PET-OMat-S (machine-learned potential) run on HfZr2N3 (P-3m1) (remark: without LO-TO splitting) finished: highest phonon wavenumber at q = 0 (without LO–TO splitting) = 509 cm⁻¹
GGA-PBEsol run on Co2NiS4 (I4_1/amd, No. 141) finished: lattice parameter a = 6.499 Å, c-axis length = 9.207 Å
r²SCAN run on T′-CuLa2O4, (100) slab, 9.9 Å thick (remark: doubtful: it includes the strain energy of another functional's geometry) finished: surface energy γ = 1.11 J/m^2
PBE+D3(BJ) run on antifluorite K2O (Fm-3m, No. 225), (110) slab, 4.5 Å thick (remark: doubtful: it includes the strain energy of another functional's geometry) finished: surface energy γ = 0.45 J/m^2
PBE+D3(BJ) run on PdPtTe2S2 (Pm, No. 6) finished: lattice parameter a = 4.719 Å, lattice constant b = 3.827 Å, c-axis length = 6.642 Å
PBE+D3(BJ) run on BiSbSeTe2 (R3m, No. 160), two-dimensional (2D) nanosheet, 1-layer (remark: doubtful: differences from other cells or methods may come from unequal k-meshes, smearings or other settings) finished: reciprocal of the direction-averaged inverse hole effective mass = 0.284 m_e
GGA-PBE run on Pd2Pt2SiGe3 (I4mm) finished: volume = 15.9 Å³ per atom
GGA-PBE run on face-centered cubic Pd, (110) slab, 11.1 Å thick finished: work function φ = 4.78 eV [lab value: work function = 5.07 eV (single crystal, (110) face, recommended from several methods)]